Cs6TeSO8F2 in F-43m, -1.5% equibiaxial strain in (111) by GGA-PBEsol -> strain energy per atom 2.110 meV per atom, ⟨σ∥⟩ (tension positive) -0.704 GPa
Cd4MgS4Te in R3m, +2.4% [0001] uniaxial strain, lateral dimensions fixed by GGA-PBEsol -> strain energy per atom 3.842 meV per atom, uniaxial tensile stress (negative in compression) 1.973 GPa
orthorhombic tridymite (SiO2) in C2221, +2% uniaxial strain along [100], other dimensions held by GGA-PBEsol -> strain energy per atom 0.865 meV per atom, uniaxial tensile stress (negative in compression) 1.232 GPa
Pd3Co in P63/mmc, +1.5% biaxial strain in the (0001) plane, other dimensions held by GGA-PBEsol -> strain energy per atom 8.498 meV per atom, ⟨σ∥⟩ (tension positive) 6.298 GPa
Hg5MgTe6 in P3m1, +1% strain applied along the [11-20] axis by SevenNet-l3i5 (machine-learned potential) -> strain energy per atom 0.335 meV per atom, uniaxial tensile stress (negative in compression) 0.290 GPa
Ba2YNbO6 in Fm-3m, +2.4% biaxial strain in the (001) plane by PET-OMAD-S (machine-learned potential) -> strain energy per atom 15.67 meV per atom, ⟨σ∥⟩ (tension positive) 6.673 GPa
ZnNi2Sc2 in Immm, -2.25% equibiaxial strain in (010) by PET-OMAD-S (machine-learned potential) -> strain energy per atom 8.359 meV per atom, ⟨σ∥⟩ (tension positive) -3.891 GPa
CdAlAg10 in C2/m, -2.25% equibiaxial strain in (010) by GGA-PBEsol (remark: doubtful) -> strain energy per atom 8.924 meV per atom
SrO2 in C2/c, +2.25% shear strain between [010] and [001] by r2SCAN meta-GGA -> strain energy per atom 0.777 meV per atom, stress in shear 0.718 GPa
NbAlSr2O6 in P4/mmm, -1% strain applied along the [001] axis by r2SCAN meta-GGA -> strain energy per atom 1.035 meV per atom, uniaxial tensile stress (negative in compression) -2.599 GPa
GaAgS2 in R-3m, [11-20], [1-100] shear strain component = +1.5% by r2SCAN meta-GGA -> strain energy per atom 0.494 meV per atom, stress in shear 0.517 GPa
Ni6Cu5Al in Immm, +2% uniaxial strain along [010] by EAM (force field) -> strain energy per atom 1.257 meV per atom, uniaxial tensile stress (negative in compression) 1.686 GPa
MgTeMoO6 in P2_12_12, +1% equibiaxial strain in (001) by r2SCAN+rVV10 -> strain energy per atom 1.583 meV per atom, ⟨σ∥⟩ (tension positive) 2.254 GPa
AlIn3P2Sb2 in Amm2, -2% strain applied along the [100] axis by PET-OMAD-S (machine-learned potential) -> strain energy per atom 2.458 meV per atom, uniaxial tensile stress (negative in compression) -1.363 GPa
CdGdAsO in P4/nmm, -0.8% equibiaxial strain in (001) by PET-OMat-S (machine-learned potential) -> strain energy per atom 1.035 meV per atom, ⟨σ∥⟩ (tension positive) -1.113 GPa
CdPb4S3Se2 in I4/mmm, -1.2% strain applied along the [001] axis by r2SCAN meta-GGA -> strain energy per atom 1.391 meV per atom, uniaxial tensile stress (negative in compression) -1.351 GPa